Simulation summary

## Mg2NiIn8 in P4/mmm, (001) face
r²SCAN results
remark: on the MgIn side of (001), next to In and Mg
dissociation barrier of adsorbed CO (r2SCAN): 1.58 eV
Ea(CO(g) dissociative adsorption, r2SCAN): 1.17 eV
E_ads(dissociated CO, adjacent fragments, r2SCAN): -0.58 eV
CO dissociation TS energy (r2SCAN): 1.17 eV